Computed values

We ran r2SCAN ΔSCF on r2SCAN+rVV10 geometries on a C atom (bonded to 2 H and 2 C; one of 2 alike) of intact adsorbed butanal on amorphous Si2N2O terminated with 1.7 NH2, 3.4 OH and 3.4 NH per nm² (adsorption density 0.85 nm⁻²) (remark: not checked against measurements; one small patch, and a learned potential made the glass; the surface is metastable, as it has a lower form) and found that its core-level C 1s binding-energy shift (relative to C bonded to 2 H and 2 C in gaseous butanal, a mean over 2 such atoms) is -0.92 eV, its initial-state part of the C 1s shift (relative to C bonded to 2 H and 2 C in gaseous butanal, a mean over 2 such atoms) is -0.03 eV and its final-state (screening) part of the C 1s shift (relative to C bonded to 2 H and 2 C in gaseous butanal, a mean over 2 such atoms) is -0.89 eV.

We ran r2SCAN ΔSCF on r2SCAN+rVV10 geometries on a C atom (bonded to 3 H and C; one of 2 alike) of intact adsorbed iPrOH on (0001)-oriented hexagonal La2O3 with a hydroxylated surface carrying 10.0 OH sites per nm² (adsorption density 0.83 nm⁻²) (remark: not checked against measurements; one of several forms of this termination; the surface is metastable, as it has a lower form; a little less sure, as it converged slowly) and found that its C 1s CLS referenced to C bonded to 3 H and C in the free iPrOH molecule, mean of 2 such atoms is -1.49 eV and its final-state (screening) part of the C 1s shift (relative to C bonded to 3 H and C in gaseous iPrOH, a mean over 2 such atoms) is -1.27 eV.

We ran PBEsol ΔSCF on r2SCAN+rVV10 geometries on a C atom (bonded to 2 H, O and C; one of 3 alike) of intact adsorbed (3-aminopropyl)triethoxysilane on bare Cu(111) (coverage 0.67 per nm²) (remark: not checked against measurements) and found that its core-level C 1s binding-energy shift (relative to C bonded to 2 H, O and C in gaseous APTES, after adding the adsorbate-free surface's work function) is -0.87 eV.

We ran HSE06 ΔSCF on r2SCAN+rVV10 geometries on a C atom (in a molecule with no bond to the surface; bonded to 4 C) of intact adsorbed dicobalt hexacarbonyl tert-butylacetylene on hydroxylated α-Al2O3(0001), with 15.3 bridging OH per nm² (coverage 0.73 per nm²) (remark: not checked against measurements) and found that its core-level C 1s binding-energy shift (relative to C bonded to 4 C in gaseous CCTBA) is -0.85 eV.

When a C atom (bonded to H, N and C, and to C of the surface) of intact adsorbed pyridine on bare diamond(100), with symmetric dimers (2×1) (coverage 0.99 per nm²) is calculated with HSE06 ΔSCF on r2SCAN+rVV10 geometries (remark: not checked against measurements), the core-level C 1s binding-energy shift relative to C bonded to H, N and C in gaseous pyridine is -0.40 eV.

When a C atom (in C6H10; bonded to 2 H and 2 C; one of 2 alike) of reacted 3-hexyne (turned into C7H13 (with CH3 from the slab, on Si)) on amorphous SiO2 surface with OSiMe3 and OH densities of 2.1 and 2.1 nm⁻², respectively (adsorption density 0.69 nm⁻²) is calculated with PBEsol ΔSCF on r2SCAN+rVV10 geometries (remark: not checked against measurements; one small patch, and a learned potential made the glass; the surface is metastable, as it has a lower form; other products may be lower), the core-level C 1s binding-energy shift (relative to C bonded to 2 H and 2 C in gaseous hexyne) is -1.70 eV.

When a C atom (in C6H14N; bonded to 3 H and C; one of 4 alike) of the adsorbed product of the step SiH3* → SiH2* + H* (earlier: SiH3(NiPr2) dissociates at its bond to NiPr2) on pristine TiN(100) (adsorption density 0.86 nm⁻²) is calculated with PBEsol ΔSCF on r2SCAN+rVV10 geometries (remark: not checked against measurements; the product may have lower forms; the hole is probably overscreened in this small cell), the EB(C 1s) + Φ(adsorbate-free surface) − EB(C 1s, C bonded to 3 H and C in SiH3(NiPr2) gas) is -2.05 eV.

We ran PBEsol ΔSCF on r2SCAN+rVV10 geometries on a C atom (bonded to H and 3 F) of intact adsorbed CHF3 on bare anatase TiO2(101) (coverage 0.86 per nm²) (remark: not checked against measurements) and found that its C 1s XPS chemical shift with respect to C bound to H and 3 F in gas-phase CHF3 is -1.37 eV.

When the (Ge_Si–O_C) defect complex in 4H-SiC (P63mc) (4H polytype, charge +2, on the C site with 4 Si at 1.88 to 1.90 Å and the Si site with 4 C at 1.89 to 1.90 Å, atom: C with 3 Si at 1.88 to 1.92 Å and 1 Ge at 1.90 Å, 1.9 Å from the defect) is calculated with PBEsol ΔSCF on r2SCAN geometries (remark: such values missed their lab check), the C 1s BE shift referenced to the same crystallographic site in the pristine host is 1.09 eV and the C 1s XPS chemical shift vs. the mean of all carbon sites in the defect-free crystal is 1.12 eV.

When a C atom (in C4H13N2OSn; bonded to 3 H and N; one of 4 alike) of the adsorbed product of the step O-Sn(NMe2)3* + H2O → O-Sn(NMe2)2(OH)* + HNMe2 (earlier: Sn(NMe2)4 binds at O-H and loses NMe2 as HNMe2) on (010)-oriented β-Ga2O3 with a hydroxylated surface (terminal OH: 5.8 × 10¹⁴ cm⁻², bridging OH: 5.8 × 10¹⁴ cm⁻²) (adsorption density 0.73 nm⁻²) is calculated with r2SCAN ΔSCF on r2SCAN+rVV10 geometries (remark: not checked against measurements; the product may have lower forms), the C 1s CLS w.r.t. C coordinated to 3 H and 1 N in a free Sn(NMe2)4 molecule is -0.13 eV, the initial-state C 1s binding-energy shift vs. C bound to 3 H and N in gas-phase TDMASn is 0.60 eV and the screening part of the carbon 1s chemical shift, ref. C bound to 3 H and N in gaseous TDMASn is -0.73 eV.

When a C atom (in C6H6N; bonded to H and 2 C; one of 5 alike) of the adsorbed product of the step OH* + aniline → NHPh* + H2O on hydroxylated (0001) slab of wurtzite ZnO (bridging OH: 5.6 nm⁻²) (adsorption density 0.92 nm⁻²) is calculated with HSE06 ΔSCF on r2SCAN+rVV10 geometries (remark: not checked against measurements; the slab has an unscreened polarization field; the product may have lower forms), the core-level C 1s binding-energy shift (relative to C bonded to H and 2 C in gaseous aniline, C-C 1.39 to 1.40 Å) is -2.41 eV.

We ran HSE06 ΔSCF on r2SCAN+rVV10 geometries on a C atom (bonded to 3 H and Ga; C-Ga 1.99 Å) of intact adsorbed GaMe3 on Si3N4(10-10) (β phase, NH2: 4.5 nm⁻², NH: 4.5 nm⁻²) (adsorption density 0.76 nm⁻²) (remark: not checked against measurements) and found that its C 1s core-level shift (CLS) referenced to C with 3 H and one Ga as bonded neighbors in the free TMGa molecule is -2.03 eV.